Formula  System  Theory  Remark  Result
bare Mo(110) surface  reaction [C4H9S]* + HfCl4 → Cl* + [C4H9S]HfCl3 at a full inhibitor layer of butanethiol (bound by BuSH → C4H9S* + ½ H2; 5.9 per nm²), 1.54 nm² cell  rev-vdW-DF2//r²SCAN+rVV10  not checked against measurements  overall energy change of reaction from isolated reactants to isolated products 2.34 eV
AlH₂F* → AlH₂* + F* on W(110)  -  RPBE//rev-vdW-DF2  this method puts whole depositions too far uphill  Δ_rE for separately adsorbed species 1.14 eV
reaction Ti(CH3CH(CH3)O)* → Ti* + CH3CH(CH3)O* on Al-terminated γ-TiAl(110)  -  RPBE//rev-vdW-DF2  this method puts whole depositions too far uphill  Δ_rE for separately adsorbed species 0.74 eV
the reaction CNH2* → CNH* + H* on Si-terminated ZrSi2(021) (axes c < a < b)  -  rev-vdW-DF2  not checked against measurements  Δ_rE for separately adsorbed species -0.27 eV
the reaction NO* → N* + O* on Mo/Si-terminated tetragonal MoSi2(110)  -  optB88-vdW//rev-vdW-DF2  not checked against measurements  Δ_rE for separately adsorbed species -2.62 eV
model native oxide of Cu: Cu₂O(100), bridging OH coverage 5.6 per nm²  reaction Ru(EtCp)2 → C14H17Ru* + H* (by C-H scission, and then H2O leaves to the gas; Ru(EtCp)2 = bis(ethylcyclopentadienyl)ruthenium) at a full inhibitor layer of aniline (bound by aniline + OH* → C6H6N* + H2O; 4.2 per nm²), less one molecule per cell,, 1.43 nm² cell  HSE06-D3(BJ)//r²SCAN+rVV10  not checked against measurements  E(adsorbed products) − E(separated reactants) 0.30 eV; overall energy change of reaction from isolated reactants to isolated products 1.46 eV
bare amorphous InGaZnO4  reaction Ta(NMe2)5 → Ta(NMe2)4* + NMe2* (dissociative adsorption), 1.16 nm² cell  HSE06-D3(BJ)//r²SCAN+rVV10  not checked against measurements; one patch of a glass that a learned potential made; other bonds change too  energy of reaction, from isolated reactants to product -3.86 eV
α-cristobalite SiO2(101) with 4.9 F per nm²  etch step (*O)SiF3 + HF(g) + HF(g) → *OH + HF(g) + SiF4(g) (HF breaking the last Si-O back bond, with a second HF as the proton's relay; once the site has reacted with 2 HF), 1.63 nm² cell  HSE06-D3(BJ)//r²SCAN+rVV10 with a CCSD(T) cluster correction  not checked against measurements  relative energy of the separated products (separated reactants = 0) -0.04 eV; reaction energy from separated reactants to adsorbed products -0.63 eV; combined desorption energy of the two volatile products 0.60 eV
the reaction Si(CH3)2(CHCH2)* → Si(CH3)(CHCH2)* + CH3* on Cu(111)  -  RPBE//rev-vdW-DF2  not checked against measurements  Δ_rE for separately adsorbed species 1.08 eV
CCHCHC(ads) → CHCHC(ads) + C(ads) on Ir(111)  -  optB88-vdW//rev-vdW-DF2  not checked against measurements  Δ_rE for separately adsorbed species 0.54 eV
reaction Mo((CH3)3CN)2(N(CH3)2)2* → Mo((CH3)3CN)2(CH3NCH2)(N(CH3)2)* + H* on Mo/N-terminated β-Mo2N(001)  -  rev-vdW-DF2  this method puts whole depositions too far uphill; the program warned about an electronic state  Δ_rE for separately adsorbed species -0.10 eV
bare Ru(0001)  reaction [C4H7O]* + MoCl5 → Cl* + [C4H7O]MoCl4* at a full inhibitor layer of butanal (bound by butanal → C4H7O* + ½ H2; 3.8 per nm²), 1.57 nm² cell  rev-vdW-DF2//r²SCAN+rVV10  not checked against measurements  E(adsorbed products) − E(separated reactants) -2.75 eV
amorphous Al₂O₃ surface with 7.2 F atoms per nm²  reaction F* + RuO4 → RuO4F* (bound by one of its O in the place of that F), 1.11 nm² cell  rev-vdW-DF2//r²SCAN+rVV10  not checked against measurements; one patch of a glass that a learned potential made; the slab has a lower form  E(adsorbed products) − E(separated reactants) 0.01 eV
the reaction CHNH2* → CHNH* + H* on Si-terminated NiSi2(111)  -  RPBE//rev-vdW-DF2  not checked against measurements  Δ_rE for separately adsorbed species 0.08 eV
clean germanium (100) surface with buckled Ge-Ge dimers and p(2×2) periodicity  etch step (*Ge)2(*GeCl)GeCl → the surface without it + GeCl2(g) (GeCl2 leaving, with its neighbour's Cl; once the site has reacted with 1 Cl2), 1.28 nm² cell  rev-vdW-DF2//r²SCAN+rVV10  not checked against measurements; for the first to leave a perfect terrace; it's only for a move to another site; other bonds change too  surface reaction energy before product desorption 1.63 eV
otherwise clean Si(001)-2×1 with rebonded SB steps  reaction Cl* + H* → HCl(g) (recombinative desorption) at the two atoms of the upper terrace's last dimer (Si-Cl and Si-H), 4.73 nm² cell  HSE06-D3(BJ)//r²SCAN+rVV10  not checked against measurements; a structure isn't fully relaxed; its electronic state is in doubt; the steps were kept buckled, though a level form with spins is lower in some methods  ΔE_rxn (adsorbed products, before desorption) 2.66 eV